crystal; symmetry; method; DOS within ~0.2 eV of E_F [states/eV per atom]
CuInSn; P63mc; LDA (VWN); 0.442